First-principles data

Compound & Symmetry & Method & Volume [Å3/atom] \\
\hline
orthorhombic Cu$_2$GeTe$_3$ & Imm2 & DFT-HSE06 & 27.1 \\
orthorhombic KGdZnS$_3$ & Cmcm & DFT-PBE & 25.8 \\